DFT results

At the AM05 level, N substituting for O (2-fold site) in LiNbO3 in Pm (1 in 18) shows a net spin magnetic moment per cell of 1 Bohr magnetons and a maximum spin magnetic moment on a single atom of 0.727 Bohr magnetons.

According to hybrid DFT (HSE06), zirconium replacing niobium (ZrNb) (site 2 of 2) in Nb2MoO8 (niobium molybdenum oxide) in P1, triclinic (1 in 6) (remark: doubtful) has a net spin magnetic moment per cell of 0.334 Bohr magnetons and a maximum spin magnetic moment on a single atom of 0.170 Bohr magnetons.

According to DFT (PBEsol), the (11-20) surface of OsTlO3 in R-3 (5.4 Å film) (remark: doubtful: the gap is so narrow that the bands may be crossed or inverted) has a calculated minimum direct band gap of 0.227 eV.

At the r²SCAN+D3(BJ)-ATM level, scandium replacing hafnium (ScHf) in vacancy-ordered double perovskite Rb2HfCl6 (1 in 4) shows a ΔE_sub of 2.10 eV.